Simulation summary

Calculations on F$_\text{O}$-Cl$_\text{O}$ in monoclinic zirconium oxide (P2$_{1}$/c) (q = 0, 3-fold coordinated O site, host O–Zr bond lengths 2.05–2.16 Å) with r2SCAN (remark: such values missed their lab check, which had only other elements) yield an initial-state ΔBE(Zr 3d) vs. defect-free crystal (single atom at r = 2.0 Å from defect center) of -0.91 eV, an initial-state ΔBE(Zr 3d) vs. defect-free crystal (single atom at r = 2.6 Å from defect center) of 0.28 eV, an initial-state E$_{B}$(defective) − E$_{B}$(pristine) for Zr 3d, averaged over 2 atoms 3.0 Å from the defect center of 0.27 eV, an initial-state ΔBE(Zr 3d) vs. defect-free crystal (single atom at r = 3.7 Å from defect center) of 0.15 eV, an initial-state ΔBE(Zr 3d) vs. defect-free crystal (single atom at r = 4.2 Å from defect center) of -0.64 eV and an initial-state ΔBE(Zr 3d) vs. defect-free crystal (single atom at r = 5.0 Å from defect center) of -0.61 eV. With r2SCAN, we obtain for Vac$_\text{Si}$-P$_\text{Si}$ in zirconium(IV) silicate (I4$_{1}$/amd) (charge state -3) (remark: such values missed their lab check, which had only other elements) an initial-state ΔBE(Zr 3d) vs. defect-free crystal (single atom at r = 2.6 Å from defect center) of -1.57 eV, an initial-state ΔBE(Zr 3d) vs. defect-free crystal (single atom at r = 2.8 Å from defect center) of -1.53 eV, an initial-state E$_{B}$(defective) − E$_{B}$(pristine) for Zr 3d, averaged over 2 atoms 3.7 Å from the defect center of -1.59 eV, an initial-state ΔBE(Zr 3d) vs. defect-free crystal (single atom at r = 3.8 Å from defect center) of -1.58 eV and an initial-state ΔBE(Zr 3d) vs. defect-free crystal (single atom at r = 4.1 Å from defect center) of -0.49 eV.